DFT results

| crystal | system | theory | remark | result |
|---|---|---|---|---|
| P63mc 4H-SiC with 2.78% V occupancy of the C sublattice (1.3×10²¹ cm⁻³) | periodic array of neutral dopants, site beside 4 Si (hexagonal), at the undoped r2SCAN lattice, site symmetry m, no spin-orbit coupling | TASK on r2SCAN geometries | not checked against measurements; another form is close in energy, and other methods may prefer it; other states lie between the host-like edges | calculated change in the band gap on doping (between the host-like band edges) 0.048 eV |
| F-43m GaSb containing 2.7×10²⁰ cm⁻³ of Be_Ga defects (1.56% of Ga sites) | periodic array of neutral dopants, at the undoped r2SCAN+rVV10 lattice, no spin-orbit coupling | TASK on r2SCAN geometries | the same calculation in HSE06 missed its lab check | calculated change in the band gap on doping (between the host-like band edges) 0.003 eV |
| O-doped AlP (F-43m, 6.25% of P sites substituted, 1.5×10²¹ cm⁻³) | periodic array of neutral dopants, at the undoped r2SCAN lattice, site symmetry 3m, no spin-orbit coupling | HSE06 on r2SCAN geometries | not checked against measurements; other states lie between the host-like edges | calculated change in the band gap on doping (between the host-like band edges) 0.106 eV; calculated gap between the doped cell's filled and empty bands (at the sampled k-points) 0.358 eV |
| SiC (polytype 4H, P63mc) with 7.6×10²⁰ cm⁻³ of S impurities at 1.56% occupancy of the C sublattice | periodic array of neutral dopants, site beside 4 Si (hexagonal), at the undoped r2SCAN lattice, site symmetry m, no spin-orbit coupling | DFT-r2SCAN | not checked against measurements; another form is close in energy, and other methods may prefer it; other states lie between the host-like edges | calculated change in the band gap on doping (between the host-like band edges) -0.014 eV |
| tin-doped cubic SrTiO<sub>3</sub> (space group Pm-3m), 3.7% Ti-site substitution, 6.2×10²⁰ cm⁻³ | periodic array of neutral dopants, at the undoped r2SCAN lattice, no spin-orbit coupling | TASK on r2SCAN geometries | the same calculation in HSE06 missed its lab check; forms that distort the whole host were lower | calculated change in the band gap on doping (between the host-like band edges) 0.040 eV |
| InP (F-43m) with Tl on 6.25% of the In sites (1.2×10²¹ cm⁻³) | periodic array of neutral dopants, at the undoped r2SCAN+rVV10 lattice, no spin-orbit coupling | LAK on r2SCAN geometries | the same calculation in HSE06 missed its lab check | calculated change in the band gap on doping (between the host-like band edges) -0.145 eV |
| cubic SrTiO3 (Pm-3m) with Ge on 3.7% of the Ti sites (6.2×10²⁰ cm⁻³) | periodic array of neutral dopants, at the undoped r2SCAN lattice, no spin-orbit coupling | LAK on r2SCAN geometries | the same calculation in HSE06 missed its lab check | calculated change in the band gap on doping (between the host-like band edges) 0.014 eV |
| MgZnO2 (Pmc21) with Ga on 6.25% of the Zn sites (1.3×10²¹ cm⁻³) | ordered alloy, periodic array of neutral dopants, at the undoped r2SCAN lattice, no spin-orbit coupling | DFT-r2SCAN | the same calculation in HSE06 missed its lab check | calculated change in the band gap on doping (between the host-like band edges) -0.081 eV |
| substitutionally W-doped Zn<sub>2</sub>SnO<sub>4</sub> (P<sub>4122</sub>) (25% of Sn sites, 3.1×10²¹ cm⁻³) | periodic array of neutral dopants, at the undoped r2SCAN lattice, no spin-orbit coupling | TASK on r2SCAN geometries | the same calculation in HSE06 missed its lab check; other states lie between the host-like edges | calculated change in the band gap on doping (between the host-like band edges) 0.296 eV |
| AlN (P63mc) with S on 1.39% of the N sites (6.7×10²⁰ cm⁻³) | periodic array of neutral dopants, at the undoped r2SCAN lattice, site symmetry m, no spin-orbit coupling | DFT-r2SCAN | not checked against measurements; other states lie between the host-like edges | calculated change in the band gap on doping (between the host-like band edges) 0.053 eV |
| MgZnO2 (Pmc21) with F on 6.25% of the O sites (2.6×10²¹ cm⁻³) | ordered alloy, periodic array of neutral dopants, site beside 2 Mg and 2 Zn, at the undoped r2SCAN lattice, site symmetry m, no spin-orbit coupling | HSE06 on r2SCAN geometries | this method missed its lab check; another form is close in energy, and other methods may prefer it | calculated change in the band gap on doping (between the host-like band edges) -0.342 eV |
| BAs (F-43m) with Mg on 1.56% of the B sites (5.7×10²⁰ cm⁻³) | periodic array of neutral dopants, at the undoped r2SCAN lattice, no spin-orbit coupling | LAK on r2SCAN geometries | the same calculation in HSE06 missed its lab check | calculated change in the band gap on doping (between the host-like band edges) -0.164 eV |
| Sb_Zn-doped Zn<sub>2</sub>SnO<sub>4</sub> (P<sub>4122</sub>) at 3.12% Zn-site occupancy, 7.7×10²⁰ cm⁻³ | periodic array of neutral dopants, site beside 4 O, at the undoped r2SCAN lattice, site symmetry 2, no spin-orbit coupling | DFT-r2SCAN | the same calculation in HSE06 missed its lab check | calculated change in the band gap on doping (between the host-like band edges) 0.333 eV |
| tin-doped InAlP<sub>2</sub> (P-4m2) containing 6.8×10²⁰ cm⁻³ of substitutional Sn_In (6.25% of that sublattice) | ordered alloy, periodic array of neutral dopants, at the undoped r2SCAN lattice, no spin-orbit coupling | DFT-r2SCAN | not checked against measurements; its carriers are neither clearly free nor bound | calculated change in the band gap on doping (between the host-like band edges) -0.032 eV |
| GaAlAs2 (P-4m2) with S on 3.12% of the As sites (6.8×10²⁰ cm⁻³) | ordered alloy, periodic array of neutral dopants, at the undoped r2SCAN lattice, no spin-orbit coupling | TASK on r2SCAN geometries | the same calculation in HSE06 missed its lab check | calculated change in the band gap on doping (between the host-like band edges) -0.021 eV |
| SiC (polytype 4H, P63mc) with 7.6×10²⁰ cm⁻³ of Ti impurities at 1.56% occupancy of the C sublattice | periodic array of neutral dopants, site beside 4 Si (quasi-cubic), at the undoped r2SCAN lattice, site symmetry m, no spin-orbit coupling | DFT-r2SCAN | the same calculation in HSE06 missed its lab check; other states lie between the host-like edges | calculated change in the band gap on doping (between the host-like band edges) 0.151 eV |
| F-43m InSb containing 9.0×10²⁰ cm⁻³ of Se_Sb defects (6.25% of Sb sites) | periodic array of neutral dopants, at the undoped r2SCAN+rVV10 lattice, no spin-orbit coupling | LAK on r2SCAN geometries | the same calculation in HSE06 missed its lab check | calculated change in the band gap on doping (between the host-like band edges) -0.163 eV |
| γ-InSe (R3m) with 6.25 at.% of the In sublattice occupied by Zn (1.1×10^21 cm^-3) | bulk layered crystal, periodic array of neutral dopants, site beside 3 Se and 1 In (in its layer's lower half, along z), at the undoped r2SCAN+rVV10 lattice, site symmetry 3m, no spin-orbit coupling | LAK on r2SCAN+rVV10 geometries | the same calculation in HSE06 missed its lab check; another form is close in energy, and other methods may prefer it | calculated change in the band gap on doping (between the host-like band edges) -0.095 eV |
| GaSb (F-43m) with Bi on 3.12% of the Sb sites (5.5×10²⁰ cm⁻³) | periodic array of neutral dopants, at the undoped r2SCAN+rVV10 lattice, no spin-orbit coupling | DFT-r2SCAN | the same calculation in HSE06 missed its lab check | calculated change in the band gap on doping (between the host-like band edges) -0.044 eV |
| heavily Si-doped γ-InSe (R3m), [Si] = 5.3×10²⁰ cm⁻³ (3.12% of In sites) | bulk layered crystal, periodic array of neutral dopants, site beside 3 Se and 1 In (in its layer's upper half, along z), at the undoped r2SCAN+rVV10 lattice, site symmetry 3m, no spin-orbit coupling | LAK on r2SCAN+rVV10 geometries | the same calculation in HSE06 missed its lab check; another form is close in energy, and other methods may prefer it | calculated change in the band gap on doping (between the host-like band edges) -0.055 eV |
| cubic SrTiO3 (Pm-3m) with Zr on 12.5% of the Ti sites (2.1×10²¹ cm⁻³) | periodic array of neutral dopants, at the undoped r2SCAN lattice, no spin-orbit coupling | HSE06 on r2SCAN geometries | this method missed its lab check; forms that distort the whole host were lower | calculated change in the band gap on doping (between the host-like band edges) 0.123 eV |
| cubic SrTiO3 (Pm-3m) with Sn on 6.25% of the Ti sites (1.0×10²¹ cm⁻³) | periodic array of neutral dopants, at the undoped r2SCAN lattice, no spin-orbit coupling | TASK on r2SCAN geometries | the same calculation in HSE06 missed its lab check; forms that distort the whole host were lower | calculated change in the band gap on doping (between the host-like band edges) 0.075 eV |
| F-43m ZnTe containing 2.8×10²⁰ cm⁻³ of I_Te defects (1.56% of Te sites) | periodic array of neutral dopants, at the undoped r2SCAN+rVV10 lattice, no spin-orbit coupling | TASK on r2SCAN geometries | the same calculation in HSE06 missed its lab check | calculated change in the band gap on doping (between the host-like band edges) -0.020 eV |
| InSb (F-43m) with Si on 3.12% of the In sites (4.5×10²⁰ cm⁻³) | periodic array of neutral dopants, at the undoped r2SCAN+rVV10 lattice, no spin-orbit coupling | TASK on r2SCAN geometries | the same calculation in HSE06 missed its lab check | calculated change in the band gap on doping (between the host-like band edges) -0.112 eV |
| tellurium-doped GaAlAs<sub>2</sub> (P-4m2) containing 6.8×10²⁰ cm⁻³ of substitutional Te_As (3.12% of that sublattice) | ordered alloy, periodic array of neutral dopants, at the undoped r2SCAN lattice, no spin-orbit coupling | DFT-r2SCAN | the same calculation in HSE06 missed its lab check | calculated change in the band gap on doping (between the host-like band edges) 0.009 eV |
| heavily doped Ge (Fd-3m) with Pb substituting for 0.781% of the host atoms (3.4×10²⁰ cm⁻³) | periodic array of neutral dopants, at the undoped r2SCAN lattice, no spin-orbit coupling, conduction band edge taken at L | HSE06 on r2SCAN geometries | this method missed its lab check; other states lie between the host-like edges; the band edge that is followed isn't the host's outermost in this method | calculated change in the band gap on doping (between the host-like band edges) -0.021 eV |
| ZnTe (F-43m) with Al on 6.25% of the Zn sites (1.1×10²¹ cm⁻³) | periodic array of neutral dopants, at the undoped r2SCAN+rVV10 lattice, no spin-orbit coupling | TASK on r2SCAN geometries | the same calculation in HSE06 missed its lab check | calculated change in the band gap on doping (between the host-like band edges) 0.001 eV |
| 2H-MoTe<sub>2</sub>:Re (P63/mmc, [Re] = 2.6×10²⁰ cm⁻³, 2% of Mo sites) | bulk layered crystal, periodic array of neutral dopants, at the undoped r2SCAN+rVV10 lattice, site symmetry mm2, no spin-orbit coupling | r2SCAN on r2SCAN+rVV10 geometries | not checked against measurements; another form is close in energy, and other methods may prefer it; other states lie between the host-like edges | calculated change in the band gap on doping (between the host-like band edges) 0.008 eV |
| Li-doped ZnSe (F-43m, 6.25% of Zn sites substituted, 1.4×10²¹ cm⁻³) | periodic array of neutral dopants, at the undoped r2SCAN lattice, no spin-orbit coupling | HSE06 on r2SCAN geometries | this method missed its lab check | calculated change in the band gap on doping (between the host-like band edges) 0.106 eV |
| GaSb (F-43m) with Si on 3.12% of the Ga sites (5.5×10²⁰ cm⁻³) | periodic array of neutral dopants, at the undoped r2SCAN+rVV10 lattice, no spin-orbit coupling | TASK on r2SCAN geometries | the same calculation in HSE06 missed its lab check | calculated change in the band gap on doping (between the host-like band edges) -0.029 eV |
| 2H-phase MoS<sub>2</sub> (P63/mmc) with 6.25% substitution of Sb for S (dopant density 2.3×10²¹ cm⁻³) | bulk layered crystal, periodic array of neutral dopants, at the undoped r2SCAN+rVV10 lattice, no spin-orbit coupling | HSE06 on r2SCAN+rVV10 geometries | not checked against measurements; its carriers just fill a band of the ordered array, and might be free in a random alloy | calculated change in the band gap on doping (between the host-like band edges) -0.248 eV |